[Cu(C₂H₅O₇P₂)(H₂O)₄]⁻ in aqueous solution, distorted square pyramidal, doublet, ligand bound by 1 phosphoryl O, protonated at alcohol O and phosphoryl O; ligand, in any protonation state: 1-hydroxyethane-1,1-diphosphonate by ωB97M-V/SMD//B3LYP-D4 with no outer waters → Wiberg bond order from Cu to the ligand's phosphoryl O 0.26, smallest Cu–O(water) Wiberg bond index (WBI) 0.08, maximum Cu–OH₂ Wiberg bond index 0.20